{"compound": "Y2PtZn", "space_group": "P4/mmm", "system": "(110) surface, 5.0 Å film", "method": "DFT-r2SCAN", "calculated band-gap energy [eV]": 0.00}
{"compound": "ordered In₀.₅Al₀.₅As₀.₇₅P₀.₂₅", "space_group": "Fmm2, orthorhombic", "method": "DFT-r2SCAN", "cell length a [Å]": 8.231, "lattice parameter b [Å]": 8.257, "lattice parameter c [Å]": 11.69}
{"compound": "wurtzite AlN", "space_group": "P6₃mc, hexagonal", "system": "N-site O, +2.4% biaxial strain in the (0001) plane, 1/24 doping", "method": "DFT-PBE", "remark": "doubtful: it includes the strain energy of another functional's geometry", "ΔE_sub [eV]": 0.07}
{"compound": "GeBi₂S₂Te₂", "system": "S-site As (6-fold site) in a sheet, 1-in-8 replacement", "method": "DFT-PBEsol", "remark": "doubtful: the moment doesn't fit the electron count, so bands are partly filled on this k-mesh", "total magnetic moment per cell [μB]": 0.718, "maximum local spin moment [μB]": 0.039}